DFT results

VMoC2 in No. 166 was studied in DFT (PBE), where its net moment equals 0.00 μB per atom.